{"formula": "ZrCl3", "sg": "P6_3/mcm, no. 193", "xc": "LDA", "remark": "doubtful: it includes the strain energy of another functional's geometry", "ΔEf [eV atom⁻¹]": -1.99, "experimental value": "ZrCl3 (ZrI3 type): formation enthalpy -710 kJ/mol"}
{"formula": "NaTlCl3", "sg": "Fm-3m, no. 225", "xc": "MACE-MPA-0 (machine-learned potential)", "ΔEf [eV atom⁻¹]": -1.13}
{"formula": "ordered WSe0.5Te1.5", "sg": "P3m1, no. 156", "xc": "LAK", "remark": "doubtful: it includes the strain energy of another functional's geometry", "ΔEf [eV atom⁻¹]": -0.02}
{"formula": "ordered ReS0.5Se1.5", "sg": "P3m1, no. 156", "xc": "PBE+D3(BJ)", "ΔEf [eV atom⁻¹]": -0.18}